DFT results

rs-MgO (16-f.u. supercell, 1 Mg replaced with Be) ((111) film at +2% biaxial strain, space group Cm) was studied in PBEsol (remark: not checked against measurements), where its lowest zone-center optical phonon (32-atom cell, no LO-TO splitting) equals 183 cm-1 and its highest zone-center optical phonon (32-atom cell, no LO-TO splitting) equals 721 cm-1.
An In atom (bonded to 6 O at 2.06 to 2.45 Å) in amorphous InGaZnO4 (cooled at 3 K/ps) (defect-free, quenched sample 1) was studied in LAK on r2SCAN geometries (remark: such values missed their lab check, which had only other elements; a learned potential made the glass; the sign means little, as η is near 1), where its quadrupole coupling C_Q of ¹¹⁵In equals 153 MHz.
The reaction Cl* + H* → HCl(g) (recombinative desorption) at facing atoms of two dimer rows (Si-Cl and Si-H) on Si(001)-(2×1) with no spectator adsorbates around the reaction site (2.36 nm² cell) was studied in r2SCAN+rVV10 (remark: a state with two lone dangling bonds may have a lower, spin-polarized form), where its zero-point correction to the reaction energy (to the separated products) equals -0.08 eV.
A free-standing 1.09 nm thick (110) film of Ir (Fm-3m) (8 atomic layers, with 9.5 F atoms/nm² adsorbed in an ordered layer on the top face, 300 K, current along [001]) was studied in PBEsol on rescaled r2SCAN geometries (remark: not checked against measurements; functionals differ widely on its moments; for the clean film: a lower magnetic state may have been missed), where its ratio to the clean film's ballistic conductance (along the same crystal direction) equals 0.640.
Within HSE06, Au-for-Mo substitution in a freestanding 2H-phase MoS2 monolayer (remark: such sites, shapes and spins missed their lab check) is found to have a Bader charge of the Au atom (charge 0) of 0.30 e, a distance from the Au atom to its nearest neighbour, S (charge -1) of 2.34 Å, a Bader charge of the Au atom (charge -1) of 0.33 e, a net spin moment (charge -2) of 1 μB, a distance from the Au atom to its nearest neighbour, S (charge -2) of 2.33 Å and a Bader charge of the Au atom (charge -2) of 0.32 e.
Within scalar-relativistic LDA, a two-atom system of uncharged Be and Cs in free space (lowest electronic state found, classical scattering by the repulsive part of the potential, by centre-of-mass energy) (remark: not checked against measurements) is found to have a momentum-transfer cross section (at 100 eV) of 2.89 Å², a momentum-transfer cross section (at 300 eV) of 1.48 Å², a momentum-transfer cross section (at 1000 eV) of 0.641 Å² and a momentum-transfer cross section (at 3000 eV) of 0.260 Å².
A Ga-on-N antisite defect in wurtzite gallium mononitride (P6_3mc) (net spin 2 μB at charge +2 and 3 μB at charge +1) was studied in DD-r2SCAN (remark: such values missed their lab check), where its emission width at 0 K (electron capture at charge +2) equals 0.42 eV.
Within r2SCAN+rVV10, the reaction O-[C3H9Si]* + AlMe3 → O-AlMe2* + [C3H9Si]Me (AlMe3 = trimethylaluminium) at a full inhibitor layer of (dimethylamino)trimethylsilane (bound by SiMe3(NMe2) + H* → SiC3H9* + C2H7N; 2.8 per nm²) on amorphous SiO2 with 4.1 OH per nm² (1.45 nm² cell) (remark: one patch of a glass that a learned potential made; the slab has a lower form) is found to have a reacting Si-C distance at the transition state of 2.51 Å, a reacting Al-O distance at the transition state of 1.91 Å, a reacting Si-O distance at the transition state of 2.01 Å and a reacting Al-C distance at the transition state of 2.05 Å.
the water-solvated [Ta(H2NSO3)(OH)4(H2O)] complex (distorted octahedral, singlet, ligand bound by 1 sulfuryl O; ligand, in any protonation state: sulfamate) was studied in B3LYP-D4/C-PCM with no outer waters, where its bond length from Ta to the ligand's sulfuryl O equals 2.228 Å, its shortest bond length from Ta to hydroxide equals 1.904 Å, its longest bond length from Ta to hydroxide equals 1.931 Å and its bond length from Ta to water equals 2.249 Å.
A surface Ta atom (bonded to 10 Ta, and to O of the adsorbate; level with the adsorbate-free surface's top heavy atom; one of 3 alike) beside the adsorbed product of the step Ru(dmbd)(CO)3 → Ru(dmbd)(CO)2* + CO* (dmbd = 2,3-dimethylbutadiene) on Ta(110) (clean surface) (coverage 0.81 per nm²) was studied in r2SCAN+rVV10 (remark: the product may have lower forms), where its shortest bond length Ta-Ta equals 2.73 Å, its longest bond length Ta-Ta equals 3.37 Å and its bond length Ta-O (to the adsorbate) equals 2.20 Å.
The reaction N2(g) → N2* (addition to dangling bonds; one N atom bonds to each site) at two neighbouring top atoms (bare C and bare C) on 4H-polytype SiC(000-1) otherwise covered by H (0.98 nm² cell) was studied in transition-state theory on rev-vdW-DF2//r2SCAN+rVV10 (remark: r2SCAN+rVV10 missed its lab check on barriers; a spin crossing wasn't calculated; its electronic state is in doubt), where its log10 of the rate of crossing the barrier in s⁻¹ (from the gas at 1 Torr, per free site, 1100 °C) equals 2.1, its log10 of the rate of crossing the barrier in s⁻¹ (from the gas at 1 Torr, per free site, 1350 °C) equals 2.3 and its log10 of the rate of crossing the barrier in s⁻¹ (from the gas at 1 Torr, per free site, 1600 °C) equals 2.6.
A Ga atom (bonded to 5 O; to 4 O without the defect; 2.35 Å from the defect) at interstitial H (charge -1; as a hydroxyl; nearest metals Ga at 2.3 Å, In at 2.5 Å, In at 2.7 Å, In at 2.9 Å and Zn at 3.2 Å) in a-InGaZnO (In:Ga:Zn = 2:2:1) was studied in HSE06 on r2SCAN geometries (remark: such values missed their lab check; a learned potential made the glass; metals trap two of the electrons, and in HSE06 such forms are almost never as stable as charge +1), where its quadrupole coupling C_Q of ⁷¹Ga equals -19.8 MHz.
the reaction H2* → 2 H* on Mo(110) precovered with 1.1 PhEt per nm² (1.75 nm² cell, PhEt: ethylbenzene) was studied in r2SCAN+rVV10//rev-vdW-DF2 (remark: not checked against measurements; it may split as it lands), where its reaction energy (each species adsorbed separately) equals -1.13 eV.
Within HSE06 on r2SCAN+rVV10 geometries, tetragonal (P42/nmc) Hf0.5Zr0.5O2 with Ge on 9.38% of the cation sites (stress-free, one quasi-random Zr15Hf14Ge3O64 cell) (remark: the same calculation in r2SCAN+rVV10 missed its lab check) is found to have an energy relative to the polar Pca21 phase of -18.9 meV per formula unit.
Within r2SCAN+rVV10//rev-vdW-DF2, an adsorbed layer of nitrogen atoms on the Si termination of TiSi(210) (lattice constants a > c > b) (0.97 nm² cell) (remark: not checked against measurements; may be too high, as it was run without spin) is found to have a mean formation energy per adsorbate (1.0 per nm², against N2(g)) of -1.29 eV, a mean formation energy per adsorbate (4.1 per nm², against N2(g)) of -1.28 eV, a mean formation energy per adsorbate (6.2 per nm², against N2(g)) of -1.22 eV and a mean formation energy per adsorbate (8.2 per nm², against N2(g)) of -1.17 eV.
A vacancy on the O sublattice in wurtzite beryllium monoxide (charge 0, atom: Be with 3 O at 1.65 to 1.66 Å, 1.6 Å from the defect) was studied in r²SCAN (remark: leaves out electrons in basins with no nucleus), where its Bader charge of Be (ground state) equals 1.63 e and its change in the Bader charge of Be (from the perfect crystal) equals -0.09 e.
Within HSE06, a C atom (bonded to 4 Si at 1.78 to 1.88 Å; 3.5 Å from the defect's centre; 1.6 Å into the 4H-SiC from the interface at the Si face (0001) of 4H-SiC) at interstitial H (charge +1; 1.6 Å into the amorphous SiO2 from the interface at the Si face (0001) of 4H-SiC) in a stack of nitrided SiO2 on the 4H-SiC{0001} faces (remark: one small model of the interface) is found to have an intrinsic-atomic-orbital (IAO) charge of C (ground state) of -1.09 e.
the reaction Al(Me-amd)(CH3)* → Al(CH3)* + Me-amd* on Al-terminated θ-CuAl2(001) (Me-amd: N,N'-dimethylacetamidinate) was studied in rev-vdW-DF2, where its Al-N distance in the transition state (breaking bond) equals 2.77 Å, its magnitude of the transition state's imaginary frequency (rigid slab) equals 41 cm-1, its net Bader charge on the adsorbate in the transition state equals -0.85 e and its zero-point correction to the forward barrier equals 0.01 eV.
Within r²SCAN, O bound to the Al vacancy in Al1 C1 Ti2 (P6_3/mmc) (O next to 3 Ti, including the vacancy's formation, O taken from O2 gas, removed Al referred to the pure element) (remark: not checked against measurements) is found to have a solution energy (without zero-point energy) of -1.53 eV and a solution energy (with zero-point energy) of -1.50 eV.
Within ωB97M-V//ωB97X-D3(BJ), the gas-phase reaction e + BiI3 → BiI2 + I⁺ + 2e (remark: not checked against measurements) is found to have a thermochemical threshold energy at 0 K of 12.11 eV.
Within r²SCAN, near-interfacial V_O defect with one F atom added, a-SiO2 on a-InGaZnO4 (6.4 Å into the amorphous InGaZnO4 from interface 1) (remark: one site in one model; shallow levels aren't counted) is found to have a stable charge across the gap of amorphous InGaZnO4 of 1 e.
The reaction [C4H10O3Si]H* + HfCl4 → [C4H10O3Si]HfCl3* + HCl at a full inhibitor layer of butyltrihydroxysilane (bound by Si(nBu)(OH)3 + NH2* → SiC4H11O3* + NH3; 3.4 per nm²) on amorphous Si3N4 with 4.3 NH2 and 4.3 NH per nm² (1.16 nm² cell) was studied in r2SCAN+rVV10 (remark: not checked against measurements; from a constrained structure, not a true saddle; its edge-sharing tetrahedra may be unusually reactive; one patch of a glass that a learned potential made; the slab has a lower form; the top may be a constrained point on the way into the layer), where its transition-state energy (relative to the separated reactants) equals -0.50 eV.
gaseous Ni(CO)2(CNMe) (name: dicarbonyl(methyl isocyanide)nickel) was studied in ωB97M-V//ωB97X-D3(BJ) (remark: not checked against measurements; the double hybrid and the other functionals disagree), where its vertical ionization energy equals 7.12 eV and its adiabatic ionization energy equals 6.52 eV.
Within HSE06, interstitial O in bixbyite In2O3 (Ia-3) (charge -1, spin 1/2, about C1 symmetry, nucleus: In with 7 O at 2.18 to 2.43 Å, 2.43 Å from the atom with the most spin) (remark: this charge is never the stable one) is found to have a quadrupole coupling eQVzz/h of ¹¹⁵In of 132 MHz, a field-gradient asymmetry η of 0.23, a net spin on the atom (in its Voronoi cell) of -0.003 electrons, a net s spin on the atom (in its PAW sphere) of -0.002 electrons and a net p spin on the atom (in its PAW sphere) of -0.002 electrons.